DFT results

When the cerium iron nickel nitride Ce2FeNiN (#123) is calculated with DFT-PBEsol, the near-Fermi-level density of states (DOS, window half-width ≈ 0.2 eV) is 1.949 states/eV per atom, the Hill-averaged shear modulus GH is 30.17 GPa, the E_Hill is 83.98 GPa, the single-crystal elastic constant C11 is 197.4 GPa, the single-crystal elastic constant C12 is 73.73 GPa and the single-crystal elastic constant C13 is 75.58 GPa.
When AsGeSb3SnZn2 (#1) (at p = 1 GPa) is calculated with DFT-PBEsol, the near-Fermi-level density of states (DOS, window half-width ≈ 0.2 eV) is 0.028 states/eV per atom.